Simulation summary

We ran DFT-PBEsol on silver subfluoride (Ag2F) (P-3m1) (+1% uniaxial strain along [1-100]) (remark: without LO-TO splitting) and found that its top zone-centre optical mode is 256 1/cm. When CGe₃ (#115) is calculated with PET-OMAD-S (machine-learned potential) (remark: without LO-TO splitting), the top zone-centre optical mode is 566 1/cm. We ran PET-OMat-S (machine-learned potential) on CCdTi₃ (#221) (remark: without LO-TO splitting) and found that its top zone-centre optical mode is 643 1/cm. We ran DFT-PBEsol on ordered Cd₀.₅Zn₀.₅S (#115) (remark: without LO-TO splitting) and found that its top zone-centre optical mode is 305 1/cm. We ran MEAM (force field) on Cu3Au-type Cu₃Pt (+1.5% biaxial strain in (111), no Poisson relaxation) (remark: without LO-TO splitting) and found that its top zone-centre optical mode is 186 1/cm. When L10 AuCu (#123) is calculated with DFT-PBEsol (remark: without LO-TO splitting), the top zone-centre optical mode is 204 1/cm. We ran DFT-PBEsol on ordered InP₀.₅Sb₀.₅ (#166) (remark: without LO-TO splitting) and found that its top zone-centre optical mode is 184 1/cm. When cuprite cuprous oxide is calculated with DFT-PBEsol (remark: without LO-TO splitting), the top zone-centre optical mode is 654 1/cm. When it is measured, the highest zone-centre phonon is 79 meV (Γ4- (Γ15-) mode).